Al3 Ir1 [Cmcm] by DFT (PBEsol) => average volume per atom 15.3 Å³ per atom
Hg1 Sn1 Te4 Tl2 [I-42m], (100) face, 4.2 Å thick by DFT (PBEsol) => electron affinity χ 4.58 eV
Br6 Ge1 Sc1 Tl1 [P312], (11-20) face, 10.5 Å thick by HSE06 hybrid DFT => calculated energy gap 3.74 eV
Zr6PdSe2 [P-62m], (10-10) surface, 19.3 Å film by DFT (PBEsol) => surface energy σ 1.39 J m-2